Simulation summary

transition state of hydrogen in-diffusion at the (110) surface of molybdenum, H areal density 1.8 nm⁻², path endpoints: lowest-energy subsurface sites ≤ 2.15 Å and 2.15–4.3 Å deep by rev-vdW-DF2 => height of H relative to the top atomic plane of the clean surface -2.10 Å, shortest d(H–Mo) 1.77 Å, q_Bader(H) -0.46 e
H_Ti defect 4.7 Å beneath the Si-terminated (111) surface of C54-TiSi2, axes a < b < c, H sits at the side of the vacancy, whose formation is included by rev-vdW-DF2 (remark: the clean surface is partly reconstructed) => height of H relative to the top atomic plane of the clean surface -5.65 Å, off-center displacement of H 1.63 Å, shortest d(H–Si) 1.75 Å, shortest d(H–Ti) 1.86 Å, q_Bader(H) -0.51 e, greatest distance moved by a host atom 0.16 Å
subsurface interstitial H under the Al-terminated γ-TiAl(110) surface, indices of the four-atom cell, 1.5 H atoms/nm², most stable site up to 2.15 Å deep by rev-vdW-DF2 => height of H relative to the top atomic plane of the clean surface -2.76 Å, shortest d(H–Ti) 1.98 Å, shortest d(H–Al) 2.04 Å, q_Bader(H) -0.89 e
Co/Si-terminated CoSi(100) slab with H substituted for one of its top-layer Si atoms, H sits at the side of the vacancy, whose formation is included by rev-vdW-DF2 (remark: run without spin, though it may be magnetic) => height of H relative to the top atomic plane of the clean surface 0.21 Å, off-center displacement of H 1.23 Å, shortest d(H–Co) 1.60 Å, q_Bader(H) -0.24 e, greatest distance moved by a host atom 0.14 Å
subsurface H interstitial at the Si-terminated (112) surface of tetragonal MoSi2, weakest-bound of 8 H_ads per cell (9.7 nm⁻²) taken to its lowest-energy H_sub site ≤ 2.15 Å deep, the rest remaining H_ads by rev-vdW-DF2 => height of H relative to the top atomic plane of the clean surface -2.49 Å, shortest d(H–Mo) 1.83 Å, shortest d(H–Si) 1.90 Å, distance from H to its nearest H neighbor in the adlayer 3.43 Å, q_Bader(H) -0.45 e
transition state of hydrogen in-diffusion at the (100) surface of rhodium, between the most favorable on-surface site and the most favorable site in the first 2.15 Å below the surface, 1.7 H atoms/nm² by rev-vdW-DF2 => height of H relative to the top atomic plane of the clean surface -1.03 Å, shortest d(H–Rh) 1.63 Å, q_Bader(H) -0.07 e
activated complex for hydrogen diffusion into the scandium-terminated (010) face of ScSi, axes c < a < b, 1.7 H atoms/nm², between its most stable site on the surface and that up to 2.15 Å deep by rev-vdW-DF2 => height of H relative to the top atomic plane of the clean surface -1.10 Å, shortest d(H–Si) 1.75 Å, shortest d(H–Sc) 1.82 Å, q_Bader(H) -0.69 e
transition state of hydrogen in-diffusion at the (0001) surface of ruthenium, the most weakly bound atom of an adsorbed layer of 15.7 H atoms/nm² (9 per cell), with the others left on the surface, between its most stable site up to 2.15 Å deep and that 2.15 to 4.3 Å deep by rev-vdW-DF2 => height of H relative to the top atomic plane of the clean surface -1.99 Å, shortest d(H–Ru) 1.68 Å, distance from H to its nearest H neighbor in the adlayer 3.10 Å, q_Bader(H) -0.17 e
single H-for-Ir substitution 4.4 Å under the mixed Al–Ir termination of IrAl(110), H sits at the side of the vacancy, whose formation is included by rev-vdW-DF2 => height of H relative to the top atomic plane of the clean surface -3.48 Å, off-center displacement of H 1.29 Å, shortest d(H–Ir) 1.65 Å, q_Bader(H) -0.34 e, greatest distance moved by a host atom 0.13 Å
Al-terminated Al3Ta(110) slab with H substituted at one Al site 5.3 Å below the surface, H sits at the side of the vacancy, whose formation is included by rev-vdW-DF2 => height of H relative to the top atomic plane of the clean surface -6.16 Å, off-center displacement of H 1.21 Å, shortest d(H–Ta) 1.84 Å, shortest d(H–Al) 2.10 Å, q_Bader(H) -0.61 e, greatest distance moved by a host atom 0.24 Å
H absorbed interstitially below the stepped Ir(211) surface, 1.4 H/nm², most stable site at depth ≤ 2.15 Å by rev-vdW-DF2 => height of H relative to the top atomic plane of the clean surface -1.68 Å, shortest d(H–Ir) 1.76 Å, q_Bader(H) -0.06 e
subsurface interstitial H under the Ru/Si-terminated CsCl-type RuSi(110) surface, weakest-bound of 7 H_ads per cell (9.6 nm⁻²) taken to its lowest-energy H_sub site ≤ 2.15 Å deep, the rest remaining H_ads by rev-vdW-DF2 => height of H relative to the top atomic plane of the clean surface -0.53 Å, shortest d(H–Ru) 1.77 Å, shortest d(H–Si) 1.92 Å, distance from H to its nearest H neighbor in the adlayer 3.25 Å, q_Bader(H) -0.30 e